DFT results

amorphous SiO2 with 4.1×10¹⁴ OH/cm², reaction [CH3O3S]* + Ru(tmm)(CO)3 → [CH3O3S]Ru(tmm)(CO)2* + CO (Ru(tmm)(CO)3 = tricarbonyl(trimethylenemethane)ruthenium) at a full inhibitor layer of methanesulfonic acid (bound by MeSO3H + OH* → CH3SO3* + H2O; 3.4 per nm²), 1.45 nm² supercell, gas pressure 10 Pa
functional: transition-state theory on optB88-vdW//r²SCAN+rVV10
remark: not checked against measurements; one patch of a glass that a learned potential made; the slab has a lower form; with estimated vibrations
log10 of the desorption rate constant of the gaseous product in s⁻¹ at 250 °C: 12.9